{"formula": "MgCu2", "sg": "P6/mmm", "xc": "WC", "elastic constant C13 [GPa]": 51.28, "elastic constant C33 [GPa]": 122.6, "elastic constant C44 [GPa]": 30.75, "Poisson's ratio (Hill average)": 0.307, "longitudinal speed of sound in a polycrystal [km/s]": 5.020, "transverse speed of sound in a polycrystal [km/s]": 2.649}
{"formula": "tetragonal InAl2AsSb2", "sg": "I-4m2", "xc": "GGA-PBEsol", "elastic constant C13 [GPa]": 41.95, "elastic constant C33 [GPa]": 76.41, "elastic constant C44 [GPa]": 34.47, "Poisson's ratio (Hill average)": 0.285, "Vickers hardness (empirical estimate) [GPa]": 4.142, "longitudinal speed of sound in a polycrystal [km/s]": 4.400}
{"formula": "trigonal TaNbC", "sg": "P3m1", "xc": "GGA-PBEsol", "elastic constant C13 [GPa]": 138.9, "elastic constant C33 [GPa]": 481.8, "elastic constant C44 [GPa]": 103.7, "Drude plasma energy (mean over directions) [eV]": 3.000, "Drude plasma energy (in the basal plane) [eV]": 2.905, "Drude plasma energy (along c) [eV]": 3.182}
{"formula": "tetragonal LiBPbO4", "sg": "I-4", "xc": "GGA-PBEsol", "elastic constant C13 [GPa]": 60.01, "elastic constant C33 [GPa]": 92.91, "elastic constant C44 [GPa]": 39.62, "Poisson's ratio (Hill average)": 0.310, "longitudinal speed of sound in a polycrystal [km/s]": 4.561, "transverse speed of sound in a polycrystal [km/s]": 2.393}
{"formula": "tetragonal CdZnTe2", "sg": "P-4m2", "xc": "GGA-PBEsol", "elastic constant C13 [GPa]": 38.87, "elastic constant C33 [GPa]": 62.60, "elastic constant C44 [GPa]": 24.38, "Poisson's ratio (Hill average)": 0.328, "longitudinal speed of sound in a polycrystal [km/s]": 3.483, "transverse speed of sound in a polycrystal [km/s]": 1.762}
{"formula": "rhombohedral TiSiC2", "sg": "R3m", "xc": "GGA-PBEsol", "elastic constant C13 [GPa]": 102.4, "elastic constant C33 [GPa]": 376.7, "elastic constant C44 [GPa]": 26.93, "Poisson's ratio (Hill average)": 0.341}
{"formula": "trigonal HfSiC2", "sg": "P3m1", "xc": "GGA-PBEsol", "elastic constant C13 [GPa]": 133.3, "elastic constant C33 [GPa]": 237.8, "elastic constant C44 [GPa]": 45.25, "Poisson's ratio (Hill average)": 0.338, "longitudinal speed of sound in a polycrystal [km/s]": 5.886, "transverse speed of sound in a polycrystal [km/s]": 2.910}
{"formula": "trigonal Al3P2As", "sg": "P3m1", "xc": "GGA-PBEsol", "elastic constant C13 [GPa]": 43.72, "elastic constant C33 [GPa]": 157.6, "elastic constant C44 [GPa]": 38.35, "Poisson's ratio (Hill average)": 0.274, "Vickers hardness (empirical estimate) [GPa]": 6.577, "longitudinal speed of sound in a polycrystal [km/s]": 7.020}
{"formula": "VNbCP", "sg": "R3m", "xc": "GGA-PBEsol", "elastic constant C13 [GPa]": 181.6, "elastic constant C33 [GPa]": 342.3, "elastic constant C44 [GPa]": 129.9, "Drude plasma energy (mean over directions) [eV]": 4.240, "Drude plasma energy (in the basal plane) [eV]": 4.621, "Drude plasma energy (along c) [eV]": 3.351}
{"formula": "rhombohedral SnSiO3", "sg": "R-3", "xc": "GGA-PBEsol", "elastic constant C13 [GPa]": 7.70, "elastic constant C33 [GPa]": 23.31, "elastic constant C44 [GPa]": 18.41, "Poisson's ratio (Hill average)": 0.183, "longitudinal speed of sound in a polycrystal [km/s]": 4.608, "transverse speed of sound in a polycrystal [km/s]": 2.871}
{"formula": "tetragonal GaAl3As4", "sg": "P-4m2", "xc": "GGA-PBEsol", "elastic constant C13 [GPa]": 53.24, "elastic constant C33 [GPa]": 107.9, "elastic constant C44 [GPa]": 51.86, "Poisson's ratio (Hill average)": 0.263, "Vickers hardness (empirical estimate) [GPa]": 6.081, "longitudinal speed of sound in a polycrystal [km/s]": 5.538}
{"formula": "tetragonal Ti2RuAl", "sg": "P4/mmm", "xc": "GGA-PBEsol", "elastic constant C13 [GPa]": 142.5, "elastic constant C33 [GPa]": 179.5, "elastic constant C44 [GPa]": 77.05, "Poisson's ratio (Hill average)": 0.352, "longitudinal speed of sound in a polycrystal [km/s]": 6.083, "transverse speed of sound in a polycrystal [km/s]": 2.907}